DFT results

Task: estimate the MACE-MPA-0 (machine-learned potential) result for a neutral Te monovacancy (site 4 of 4) in Cd₃STe₂ [P3m1] (pure-element reservoirs, 48-atom supercell).
Answer: formation energy 2.63 eV

Q: What does r2SCAN+D3(BJ) give for a neutral Y-on-Sc antisite defect in YScIn₂N₄ [P2/m] (pure-element reservoirs, 32-atom supercell) (remark: doubtful: it includes the strain energy of another functional's geometry)?
A: The formation energy is 0.13 eV.

Q: What does PBEsol give for a neutral Te monovacancy (site 1 of 2) in La₈SbP₃Te₄ [R-3m] (pure-element reservoirs, 32-atom supercell)?
A: The formation energy is 3.77 eV.

Q: What does r2SCAN give for a neutral native Zn interstitial in Mg₂CdZn₅O₈ [P3m1] (pure-element reservoirs, 48-atom supercell)?
A: The formation energy is 1.36 eV.

Task: estimate the r2SCAN result for a neutral Ag-on-Cu antisite defect in L12 AgCu₃ (32-atom supercell, Ag-rich conditions).
Answer: formation energy 0.36 eV

Task: estimate the r2SCAN+D3(BJ)-ATM result for a neutral Bi monovacancy in SrBi₂O₆ [P6₃/mcm] (pure-element reservoirs, 36-atom supercell).
Answer: formation energy 10.82 eV

Task: estimate the PBEsol result for a neutral Cu monovacancy (site 4 of 5) in NiCu₇ [P2/m] (32-atom supercell, Ni-rich conditions).
Answer: formation energy 1.33 eV

Task: estimate the HSE06 result for a neutral Ga-on-Ti antisite defect (next to 10 Ga and 2 Ti) in Ti₃Ga₅ [Pmmm] (32-atom supercell, Ga-rich conditions) (remark: doubtful: it includes the strain energy of another functional's geometry).
Answer: formation energy 0.81 eV